First-principles data

At the r2SCAN+rVV10 level, a near-interface In-O bond (regular, non-defective) in the Al2O3/In0.5Ga0.5As(001) stack with the cation-terminated substrate (0.5 Å into the amorphous Al2O3 from interface 1, the upper cation-terminated (001) face of In0.5Ga0.5As against Al2O3, total charge 0, reaction: In-O + H2O → In-OH + H-O) (remark: one path at one site in one model; the products have a lower arrangement; not checked against measurements) shows an energy change from the isolated neutral site and gaseous H2O to the final state of -0.06 eV.